First-principles data

Compound & Space group & Functional & Sulfur 3p occupation number per atom & S 3p-band center vs. VBM (occupied states) [eV] & Iodine 5p occupation number per atom & I 5p-band center vs. VBM (occupied states) [eV] \\
\hline
C2H8I6N4S2 & C2/c, No. 15 & r²SCAN+rVV10 & 4.0 & -2.79 & 5.1 & -1.68 \\